rev-vdW-DF2//r2SCAN+rVV10 run on SiMe3(NHSiMe3) adsorbed on amorphous Si2N2O with 1.7 NH2, 3.4 OH and 3.4 NH per nm², non-dissociative adsorption, θ = 0.85 nm⁻² (remark: not checked against measurements; one small patch, and a learned potential made the glass; the surface is metastable, as it has a lower form) finished: electronic adsorption energy ΔE_ads, exothermic negative = -0.79 eV
rev-vdW-DF2 on r2SCAN+rVV10 geometries run on hydrogenated amorphous silicon, with 10% H (modelled as H12Si108), reaction Si-Si + HF → Si-F + H-Si of one molecule with one Si-Si bond, lowest found in a search over such bonds (remark: the same calculation in r2SCAN+rVV10 missed its lab check on reaction energies; a learned potential made the glass; some cells of the glass have a lower form) finished: energy change on reaction, starting from the free gas and the gas-free glass (negative when favoured) = -2.05 eV
CCSD(T)//ωB97X-D3(BJ) run on e + In(AsH₃) → AsH₃+ + In- + e (ion-pair production, gas phase) (remark: not checked against measurements; an atom's spin-orbit lowering may be too small) finished: thermodynamic energy threshold E_thr at 0 K = 9.37 eV
LAK ΔSCF on r2SCAN geometries run on Pt(111)/a-ZrO₂/Pt(111), Zr atom (bonded to 6 O at 1.99 to 2.43 Å and 1 Pt at 3.26 Å; 2.9 Å into the amorphous ZrO2 from the electrode's outer plane) in a stack (remark: atoms' shifts narrowly missed their lab check; one small model of the interface; the shift's zero is unsure by a few tenths of an eV) finished: ΔEB(Zr 3d) relative to the a-ZrO₂ average taken 3–5.5 Å from the metal electrode = -0.40 eV
r2SCAN+rVV10 run on SiH₃ on hydroxylated α-Al₂O₃(0001) with 15.3 bridging OH per nm², non-dissociative adsorption, θ = 0.73 nm⁻² finished: shortest nonbonded distance from Si of the adsorbed species to O of the substrate surface = 2.94 Å, largest Δd(Si-H) on adsorption = 0.005 Å
r2SCAN+rVV10 run on polar o-Hf₀.₅Zr₀.₅O₂ with 6.25% of the cations replaced by La and 1.56% of the O sites left vacant as compensation, (001) film, -3% biaxial strain, Hf₁₅Zr₁₅La₂O₆₃ SQS cell, homogeneous polarization switching with polar and spacer layers interchanged (remark: this method missed its lab check; real films switch at far lower fields) finished: forward-switching intrinsic Ec, from the steepest gradient of the energy–polarization path = 12.1 MV/cm, intrinsic coercive field from max. dE/dP along the path, backward switching = 5.8 MV/cm
r²SCAN run on asymmetric (7̄ 1̄ 2)/(5̄ 3 2) GB (θ = 61°) in RhSi with the MnP structure (remark: not checked against measurements; a lower structure may exist) finished: GB energy = 1.23 J/m^2
r2SCAN ΔSCF run on amorphous 4:2:3 indium-gallium-zinc oxide, O atom (neighbours Zn at 1.93 Å (which has 4 O), Zn at 2.02 Å (4 O), In at 2.06 Å (5 O)), defect-free, melt-quenched sample 1 (remark: not checked against measurements; a learned potential made the glass) finished: EB(O 1s) − ⟨EB(O 1s, defect-free film)⟩ = -0.63 eV
transition-state theory on ωB97M-V//r2SCAN+rVV10 with a CCSD(T) cluster correction run on α-cristobalite SiO2(101) with 4.9 single silanols per nm², etch step (*O)SiF3 + HF(g) → *OH + SiF4(g) (HF breaking the last Si-O back bond; once the site has reacted with 2 HF), 1.63 nm² cell (remark: r2SCAN+rVV10 missed its lab check on barriers) finished: common logarithm of the reaction frequency per free site in s⁻¹ at 25 °C, gas supplied at 1 Torr = -11.6, common logarithm of the reaction frequency per free site in s⁻¹ at 250 °C, gas supplied at 1 Torr = -5.8, common logarithm of the reaction frequency per free site in s⁻¹ at 600 °C, gas supplied at 1 Torr = -2.6, log10(k/s⁻¹) from the adsorbed state at 25 °C = -10.6, log10(k/s⁻¹) from the adsorbed state at 250 °C = -0.8, log10(k/s⁻¹) from the adsorbed state at 600 °C = 4.5
HSE06 ΔSCF on r2SCAN+rVV10 geometries run on clean Si(100)-p(2×2) with buckled dimers, C atom (in C2H6Ga; bonded to 3 H and Ga; one of 2 alike) of reacted GaMe3 (split into C2H6Ga (on Si) and CH3 (on Si)), 0.85 nm⁻² coverage (remark: its lab check passed, but had no case like this; other products may be lower) finished: EB(C 1s) (adsorbate-free surface E_vac = 0, calibrated to one experimental line) = 288.87 eV
LDA run on rutile-structured TiO₂ with 1 beryllium substituted for titanium and 1 missing oxygen atom per 8 formula units, lowest-energy arrangement identified, zero stress, space group P1, ideal rutile cell setting with a ≤ b (remark: not checked against measurements) finished: cell length a = 4.568 Å, lattice parameter b = 4.588 Å, length of lattice vector c = 2.903 Å, unit-cell volume per formula unit (V/Z) = 30.41 Å³, max(abs(α − 90°), abs(β − 90°), abs(γ − 90°)) = 1.7 degrees
ωB97M-V/SMD//B3LYP-D4 run on the aqueous cleavage of the Hf-N bond of Hf(NH2)3-NHHf(NH2)3 (a cluster model of a nitrogen-rich nitride of Hf) by HF2⁻, 3 further explicit waters, etchant at 1 mol/L, a path on which the metal first binds the new group (remark: this method missed its lab check; the metal has fewer neighbors than in many solids, so may react far more easily than its film; the metal may hold too few waters; ωB97M-V's barriers on metals are below measured ones; forms with a further bridge, which can be much lower, were left out) finished: ΔG‡ component at 25 °C from the electronic energy in vacuum = 67.6 kJ mol⁻¹, implicit solvation term in ΔG‡ (25 °C) = -21.4 kJ mol⁻¹, ZPE correction to the activation free energy at 25 °C = -2.2 kJ mol⁻¹, thermal enthalpy correction to ΔG‡ (excluding ZPE) at 25 °C = -1.7 kJ mol⁻¹, entropy term (-TΔS) of the free energy barrier at 25 °C = 3.2 kJ mol⁻¹